Computed values

Hg2CdTe2Se (space group Imm2) by DFT (r2SCAN) => theoretical band gap 0.00 eV